Pd3P2S8 (space group P-3m1), +1.5% uniaxial strain along [1-100] by PBE+D3(BJ) => avg. transverse strain ε_T -0.392 %
BaY2MnO5 (space group No. 71) by r2SCAN => net magnetization 0.52 μ_B/atom
Ca2ZrTiO4S2 (space group No. 107) by r2SCAN (remark: doubtful) => hole conductivity effective mass (directional harmonic mean) 1.019 m₀
In5Sb4As (space group No. 160) by PBEsol => crystallographic density D_x 5.656 g cm⁻³, mean distance to the closest neighbouring atom 2.765 Å, a-axis lattice constant 4.553 Å, lattice constant c 55.73 Å, average of the 4 shortest interatomic distances from the In site 2.789 Å
Cd2Zn3S3Se2 (space group No. 160) by LDA => hole conductivity effective mass (directional harmonic mean) 0.291 m₀
Cu2Mn2AsBi (space group No. 99) by PW91 (remark: doubtful: it includes the strain energy of another functional's geometry) => heat of formation 0.23 eV atom⁻¹
Ca2NiMoO6 (space group No. 225) by r2SCAN => maximum atom-resolved spin moment 1.670 μB
cubic lanthanum dihydride by rev-vdW-DF2 => density of electronic states g(E) within roughly 0.2 eV on either side of the Fermi level 0.292 states/eV per atom, avg. Fermi velocity v_F 5.498 10⁵ m/s
Ge7Si (space group No. 156) by PW91 (remark: doubtful: it includes the strain energy of another functional's geometry) => heat of formation 0.03 eV atom⁻¹
PtTe (space group No. 166), biaxial ε_∥ = -1%, (0001) plane by PBE+D3(BJ) => out-of-plane strain ε_⊥ for the (0001) orientation 1.246 %
Si5C3 (space group Pm), +1% uniaxial strain along [100] by MEAM (force field) => volume per atom 12.7 Å³ per atom
HfZr3Se8 (space group No. 164) by PBE+D3(BJ) => a-axis lattice constant 7.469 Å, lattice constant c 6.047 Å, crystallographic density D_x 6.162 g cm⁻³, mean distance to the closest neighbouring atom 2.675 Å, shortest bond length from Hf to its first coordination sphere 2.669 Å, maximum first-shell bond length around hafnium 2.669 Å